First-principles data

HfO2(001) (monoclinic, clean surface), C atom (bonded to 2 O and C, and to O of the surface) of intact adsorbed acetic acid, θ = 0.95 nm⁻² by PBEsol ΔSCF on r²SCAN+rVV10 geometries (remark: its lab check passed, but had no case like this; the surface is metastable, as it has a lower form; at best metastable, as a reacted form is lower; a bond of the surface opens) => C 1s core ionization energy (relative to the vacuum level of the surface with no adsorbate, calibrated using one experimental peak) 295.09 eV
Si(100)-(2×1), with one Cl on each dimer atom, C atom (in CH3; bonded to 3 H, and to Si of the surface) of reacted AlMe2(OiPr) (split into C4H10AlClO (with Cl from the slab, with no bond to the surface) and CH3 (on Si)), coverage 0.85 per nm² by PBEsol ΔSCF on r²SCAN+rVV10 geometries (remark: its lab check passed, but had no case like this; other products may be lower) => C 1s core ionization energy (relative to the vacuum level of the surface with no adsorbate, calibrated using one experimental peak) 289.29 eV
bare Ru(0001) surface, C atom (in C14H17Ru; bonded to 3 C and Ru; C-C 1.44 to 1.50 Å, C-Ru 2.18 Å) of the adsorbed product of the step Ru(EtCp)2 → C14H17Ru* + H* (Ru(EtCp)2 dissociates at a C-H bond of an ethyl's CH3), θ = 0.99 nm⁻² by PBEsol ΔSCF on r²SCAN+rVV10 geometries (remark: its lab check passed, but had no case like this; the product may have lower forms) => C 1s core-electron binding energy (CEBE) from EF on a scale anchored to one measured line 285.40 eV
silanol-terminated SiO2 (α-cristobalite, (101) face) with 4.9 single ≡Si–OH sites per nm², C atom (in CH3Cl2HfO; bonded to 3 H and O) of the adsorbed product of the step O-HfCl3* + MeOH → O-HfCl2(OMe)* + HCl (earlier: HfCl4 binds at O-H and loses Cl as HCl), θ = 0.61 nm⁻² by r²SCAN ΔSCF on r²SCAN+rVV10 geometries (remark: its lab check passed, but had no case like this; the product may have lower forms) => C 1s core ionization energy (relative to the vacuum level of the surface with no adsorbate, calibrated using one experimental peak) 291.99 eV